Calculated properties

silicon, substitutional gold dopant paired with an oxygen interstitial (Au(Si)–O(i)), charge 0, spin 1/2, about Cs symmetry, nucleus: Si with 1 O at 1.62 Å, 2 Si at 2.33 Å and 1 Au at 2.42 Å, 3.99 Å from the atom with the most spin by HSE06 hybrid DFT -> net spin within the atom's Voronoi cell 0.011 electrons, PAW-sphere s spin population of the atom -0.001 electrons, atomic p spin population ρp (PAW sphere) -0.001 electrons, d-projected spin magnetization within the atom's PAW sphere 0.003 electrons